First-principles data

Task: estimate the r2SCAN result for MgZn2WN4 in I-42m.
Answer: energy separation between the two highest valence bands 0.00 eV

Q: What does r2SCAN give for K3O8PtTl3 in #166?
A: The energy separation between the two highest valence bands is 0.00 eV.

Q: What does r2SCAN+rVV10 give for Cl3FrTl in #148?
A: The energy separation between the two highest valence bands is 1.46 eV.

Task: estimate the r2SCAN result for LaSc(PO4)2 in P-3m1.
Answer: energy separation between the two highest valence bands 0.12 eV

Q: What does r2SCAN give for Ge2B2O5 in P1?
A: The energy separation between the two highest valence bands is 0.17 eV.

Q: What does r2SCAN+rVV10 give for Br4HgIn4 in #12?
A: The energy separation between the two highest valence bands is 0.23 eV.

Task: estimate the r2SCAN result for As4Ca5P4 in #12.
Answer: energy separation between the two highest valence bands 0.24 eV

Task: estimate the r2SCAN result for CaMg2Ga2N4 in Cm.
Answer: energy separation between the two highest valence bands 0.01 eV

Task: estimate the r2SCAN+rVV10 result for Bi3K3S8Zr in #166.
Answer: energy separation between the two highest valence bands 0.00 eV

Q: What does r2SCAN+rVV10 give for C8H14O10S2 in #4?
A: The energy separation between the two highest valence bands is 0.09 eV.

Q: What does r2SCAN+rVV10 give for Cl3Cs2FPb in #71?
A: The energy separation between the two highest valence bands is 1.85 eV.

Q: What does r2SCAN+rVV10 give for In5AlCl8 in F-43m?
A: The energy separation between the two highest valence bands is 0.00 eV.